{"compound": "MnS2 (manganese disulfide)", "space_group": "Fd-3m, #227", "measured": "MnS2 (pyrite, Pa-3): ordered moment 5 μB (for Mn)", "method": "PBEsol", "mean density of states in a window of roughly ±0.4 eV centred on EF [states/eV per atom]": 0.408, "spin polarisation of the electronic states near the Fermi level [%]": -9.14, "largest atomic spin magnetic moment [μB]": 2.719}
{"compound": "Co3Ga2Ge", "space_group": "Cmmm, #65", "system": "collinear AFM, moments changing sign from one (100) plane to the next", "method": "PBEsol", "mean density of states in a window of roughly ±0.4 eV centred on EF [states/eV per atom]": 0.744, "largest atomic spin magnetic moment [μB]": 0.000, "E − E(FM start) [meV per Co atom]": 21.35}
{"compound": "Mg4BC", "space_group": "P-3m1, #164", "system": "P-3m1 configuration, 0% heteroatomic pairs", "method": "HSE06", "mean density of states in a window of roughly ±0.4 eV centred on EF [states/eV per atom]": 0.210}
{"compound": "Sr6LiMgIn4", "space_group": "C2/m", "system": "-1.5% uniaxial strain along [100]", "method": "r²SCAN", "mean density of states in a window of roughly ±0.4 eV centred on EF [states/eV per atom]": 0.670}
{"compound": "TaNb2MoS8", "space_group": "Pmm2", "system": "+0.5% uniaxial strain along [100]", "method": "TM", "mean density of states in a window of roughly ±0.4 eV centred on EF [states/eV per atom]": 0.569}
{"compound": "HfCuPb", "space_group": "Pnma", "method": "rSCAN", "mean density of states in a window of roughly ±0.4 eV centred on EF [states/eV per atom]": 0.498}
{"compound": "Ti2AsPSe8", "space_group": "C2/m", "system": "-2.4% biaxial strain in the (001) plane", "method": "LDA", "mean density of states in a window of roughly ±0.4 eV centred on EF [states/eV per atom]": 0.385}
{"compound": "TiMoSeTe3", "space_group": "P-6m2, #187", "method": "HSE06", "mean density of states in a window of roughly ±0.4 eV centred on EF [states/eV per atom]": 0.241}